Simulation summary

compound & symmetry & system & theory & remark & DOS within ~0.4 eV of E$_{F}$ [states/eV per atom] \\
\hline
Hf5Zr2C3N4 & Cm & - & r2SCAN+D3(BJ) & - & 0.231 \\
Ag$_{7}$Cu$_{2}$ & #12 & neutral point defect Cu$_{Ag}$ (site 2 of 4), 27-atom cell & OFR2 & doubtful & 0.263 \\